Calculated properties

We ran DFT-LDA on the SrCaAg (100) surface [I4mm] (slab thickness = 3.8 Å) (remark: doubtful: the cells may differ in a second way, such as a distortion that only some of them made, so their differences needn't come from the stated change) and found that its work function is 2.34 eV.
When the Y2RhAl4Ge2 (100) surface [I4/mmm] (slab thickness = 4.2 Å) is calculated with WC, the work function is 3.61 eV.
When the Ti5S4 (110) surface [I4/m] (slab thickness = 13.2 Å) is calculated with MS1, the work function is 3.39 eV.
When the CrRh3 (11-20) surface [P-6m2] (slab thickness = 5.3 Å) is calculated with HSE06 hybrid DFT, the work function is 4.53 eV.
When a (100)-oriented slab of TiVAl2 (~8 Å slab cut parallel to the {110} planes of the tetragonal parent structure) is calculated with DFT-LDA, the work function is 4.40 eV.
We ran HSE06 hybrid DFT on the (010) surface of ZrTiSiGe [Pm] (9.2 Å film) and found that its work function is 3.71 eV.
When the Mg3Hf2 (11-20) surface [R-3m] (slab thickness = 6.3 Å) is calculated with r2SCAN meta-GGA, the work function is 3.32 eV.
We ran HSE06 hybrid DFT on the Rb (001) surface [I4/mmm] (slab thickness = 16.0 Å) and found that its work function is 2.09 eV. In the lab, Rb (Im-3m) shows a work function of 2.21 eV (polycrystal).
When the (001) surface of Pd4Ag [Immm] (20.8 Å film) is calculated with rVV10, the work function is 5.27 eV.
We ran HSE06 hybrid DFT on the (001) surface of Ta2WC3 [I4/mmm] (13.2 Å film) (remark: doubtful) and found that its work function is 3.81 eV.
We ran r2SCAN+D3(BJ) on the (010) surface of Ca2RhGeSn [C2/m] (4.4 Å film) and found that its work function is 3.28 eV.
When a (100)-oriented slab of Pd5Au7 (approximately 13 Å in thickness, {10-12}-oriented with respect to the parent hexagonal axes) is calculated with r2SCAN meta-GGA, the work function is 5.20 eV.
We ran vdW-DF3-opt2 on the CaRu2GeAs (100) surface [I4mm] (slab thickness = 4.2 Å) and found that its work function is 4.47 eV.
When the CoNi3 (11-20) surface [R-3m] (slab thickness = 3.7 Å) is calculated with DFT (PBEsol), the work function is 4.59 eV.
When the Cu3Au-type Ni3In (311) surface (slab thickness = 5.6 Å) is calculated with r2SCAN meta-GGA (remark: doubtful), the work function is 4.34 eV.
We ran DFT (PBEsol) on the NiCuAl4 (10-10) surface [P-3m1] (slab thickness = 4.9 Å) and found that its work function is 4.41 eV.
When the (110) surface of Ag3Cu2 [I4/mmm] (4.0 Å film) is calculated with DFT (PBEsol), the work function is 4.64 eV.
When the Cu2HgGeSe2Te2 (110) surface [Fmm2] (slab thickness = 14.9 Å) is calculated with DFT-LDA (remark: doubtful), the work function is 4.55 eV.
We ran WC on the Ta2WMn (110) surface [P4/mmm] (slab thickness = 6.6 Å) and found that its work function is 4.79 eV.
We ran r2SCAN meta-GGA on a freestanding sheet of IrCo3Te8 [C2/m] (thickness of 2 layers) and found that its work function is 4.99 eV.
When the Mg2Y3In (10-10) surface [P-3m1] (slab thickness = 9.1 Å) is calculated with optB86b-vdW, the work function is 3.48 eV.
When the V5Cr (100) surface [Cmmm] (slab thickness = 6.2 Å) is calculated with DFT (PBEsol), the work function is 4.91 eV.
When the Zr2TiN2 (010) surface [C2/m] (slab thickness = 6.9 Å) is calculated with HISS, the work function is 3.34 eV.
We ran DFT (PBEsol) on a (101)-oriented slab of RuCo4Al5 (t_film ≈ 11 Å, surface ∥ parent {510}_cubic) and found that its work function is 4.19 eV.